Computed values

r2SCAN run on tetragonal La2Zn3GaGe4 [P-4m2], Ga_Ge (q = 0) defect (site 2 of 3), 30-atom cell, from the pure elements finished: ΔEf = -0.25 eV